CHGNet 0.3.0 (machine-learned potential) run on LiO6RhSi2 in R3, No. 146 (remark: without LO-TO splitting) finished: top zone-centre optical mode = 763 cm⁻¹
r2SCAN meta-GGA run on LaYSn2Sb2O12 in P31m, +0.75% biaxial strain in the (0001) plane finished: electron effective mass m* = 0.53 m_e